Calculated properties

PBEsol+DMFT gives Al$_2$CoIr$_2$VTi$_2$ (space group I$\bar{4}$) a maximum PM-phase persistent d-shell moment of 2.243 Bohr magnetons and a maximum short-time (τ = 0) d-shell moment of 2.707 Bohr magnetons. PBEsol+DMFT gives silver chromium thiophosphate (space group P2/c) (+1.2% uniaxial strain along [001]) (remark: not the ground state) a maximum PM-phase persistent d-shell moment of 3.155 Bohr magnetons and a maximum short-time (τ = 0) d-shell moment of 3.360 Bohr magnetons. PBEsol+DMFT gives ZrOsCoGa (space group F-43m) a maximum PM-phase persistent d-shell moment of 0.140 Bohr magnetons, a maximum short-time (τ = 0) d-shell moment of 1.443 Bohr magnetons and a ratio of the quasiparticle effective mass to the band mass of 1.380. PBEsol+DMFT gives W$_3$Cr$_3$Ge$_2$ (space group R32) a maximum PM-phase persistent d-shell moment of 0.232 Bohr magnetons, a maximum short-time (τ = 0) d-shell moment of 1.949 Bohr magnetons and a ratio of the quasiparticle effective mass to the band mass of 1.225. PBEsol+DMFT predicts that V$_2$TaSi$_6$ (space group C222) (+1.5% biaxial strain in the (001) plane) has a maximum PM-phase persistent d-shell moment of 0.205 Bohr magnetons, a maximum short-time (τ = 0) d-shell moment of 1.845 Bohr magnetons and a ratio of the quasiparticle effective mass to the band mass of 1.169. PBEsol+DMFT gives Cu$_2$RhTi (space group I4/mmm) (-3% uniaxial strain along [100]) a maximum PM-phase persistent d-shell moment of 0.089 Bohr magnetons, a maximum short-time (τ = 0) d-shell moment of 1.601 Bohr magnetons and a ratio of the quasiparticle effective mass to the band mass of 1.104. PBEsol+DMFT gives W3Mo4 (space group Fmm2) (-1.6% uniaxial strain along [001]) a maximum PM-phase persistent d-shell moment of 0.073 Bohr magnetons, a maximum short-time (τ = 0) d-shell moment of 1.749 Bohr magnetons and a ratio of the quasiparticle effective mass to the band mass of 1.064. PBEsol+DMFT gives SnCr$_2$MnSe$_6$ (space group R3) a maximum PM-phase persistent d-shell moment of 4.321 Bohr magnetons and a maximum short-time (τ = 0) d-shell moment of 4.382 Bohr magnetons. PBEsol+DMFT predicts that CuAgPdS$_4$ (space group Imma) (at 1.5 GPa) has a maximum PM-phase persistent d-shell moment of 0.039 Bohr magnetons, a maximum short-time (τ = 0) d-shell moment of 0.993 Bohr magnetons and a ratio of the quasiparticle effective mass to the band mass of 1.020. PBEsol+DMFT gives CoCu2Al3 (space group P-3m1) a maximum PM-phase persistent d-shell moment of 0.114 Bohr magnetons, a maximum short-time (τ = 0) d-shell moment of 1.298 Bohr magnetons and a ratio of the quasiparticle effective mass to the band mass of 1.181. PBEsol+DMFT predicts that chromium disulfide (space group Fmm2) has a maximum PM-phase persistent d-shell moment of 0.000 Bohr magnetons and a maximum short-time (τ = 0) d-shell moment of 1.919 Bohr magnetons. PBEsol+DMFT gives D023 Pd$_3$Mn (space group I4/mmm) (-2% biaxial strain in the (100) plane) a maximum PM-phase persistent d-shell moment of 4.097 Bohr magnetons and a maximum short-time (τ = 0) d-shell moment of 4.177 Bohr magnetons. PBEsol+DMFT gives cubic Laves phase Co$_2$Ta a maximum PM-phase persistent d-shell moment of 0.268 Bohr magnetons, a maximum short-time (τ = 0) d-shell moment of 1.499 Bohr magnetons and a ratio of the quasiparticle effective mass to the band mass of 1.407. PBEsol+DMFT predicts that TiCu7 (space group P-6m2) has a maximum PM-phase persistent d-shell moment of 0.494 Bohr magnetons, a maximum short-time (τ = 0) d-shell moment of 1.721 Bohr magnetons and a ratio of the quasiparticle effective mass to the band mass of 1.282. PBEsol+DMFT predicts that AlPtV (space group P6$_3$/mmc) has a maximum PM-phase persistent d-shell moment of 1.731 Bohr magnetons, a maximum short-time (τ = 0) d-shell moment of 2.468 Bohr magnetons and a ratio of the quasiparticle effective mass to the band mass of 2.883. PBEsol+DMFT predicts that NiCo$_2$Fe (space group I$\bar{4}$m2) (-0.8% biaxial strain in the (001) plane) has a maximum PM-phase persistent d-shell moment of 1.906 Bohr magnetons and a maximum short-time (τ = 0) d-shell moment of 2.415 Bohr magnetons. PBEsol+DMFT gives NbMo2CrN4 (space group P3m1) (P3m1 order with 4% unlike pairs) a maximum PM-phase persistent d-shell moment of 1.792 Bohr magnetons and a maximum short-time (τ = 0) d-shell moment of 2.423 Bohr magnetons. PBEsol+DMFT predicts that MnGa$_4$CuSe$_8$ (space group R3m) (+4.5% biaxial strain in the (0001) plane) has a maximum PM-phase persistent d-shell moment of 3.896 Bohr magnetons and a maximum short-time (τ = 0) d-shell moment of 4.021 Bohr magnetons. PBEsol+DMFT gives GaMn$_4$C$_2$As (space group P$\bar{6}$m2) (at 1.5 GPa) a maximum PM-phase persistent d-shell moment of 1.618 Bohr magnetons and a maximum short-time (τ = 0) d-shell moment of 2.437 Bohr magnetons. PBEsol+DMFT gives TiCuInCl$_6$ (space group P312) a maximum PM-phase persistent d-shell moment of 0.076 Bohr magnetons and a maximum short-time (τ = 0) d-shell moment of 1.264 Bohr magnetons. PBEsol+DMFT predicts that Co$_3$Cr (space group I4/mmm) has a maximum PM-phase persistent d-shell moment of 0.472 Bohr magnetons, a maximum short-time (τ = 0) d-shell moment of 2.063 Bohr magnetons and a ratio of the quasiparticle effective mass to the band mass of 1.641. PBEsol+DMFT predicts that Co$_5$NbTi$_4$ (space group P4/mmm) has a maximum PM-phase persistent d-shell moment of 0.444 Bohr magnetons, a maximum short-time (τ = 0) d-shell moment of 1.752 Bohr magnetons and a ratio of the quasiparticle effective mass to the band mass of 1.501. PBEsol+DMFT predicts that Fe$_3$CrV$_8$ (space group C2/m) (on the lattice of V8CrW3) has a maximum PM-phase persistent d-shell moment of 0.813 Bohr magnetons, a maximum short-time (τ = 0) d-shell moment of 2.146 Bohr magnetons and a ratio of the quasiparticle effective mass to the band mass of 1.639. PBEsol+DMFT predicts that Ru$_3$WNbV (space group P4mm) (on the lattice of TaNbWRu3) has a maximum PM-phase persistent d-shell moment of 0.200 Bohr magnetons, a maximum short-time (τ = 0) d-shell moment of 1.805 Bohr magnetons and a ratio of the quasiparticle effective mass to the band mass of 1.168.